{"formula": "bare NiSi(010), in the setting Pnma, whose b is the shortest axis", "case": "surface Ni atom (bonded to 4 Si, and to Cl of the adsorbate; 0.3 Å above the adsorbate-free surface's top heavy atom) beside intact adsorbed HfCl4, coverage 0.89 per nm²", "xc": "r2SCAN on r2SCAN+rVV10 geometries", "remark": "the thin slab distorts; the surface is metastable, as it has a lower form", "Ni Bader charge (ground state) [e]": -0.30, "Ni Bader charge (core-hole state, incl. hole charge) [e]": 0.07}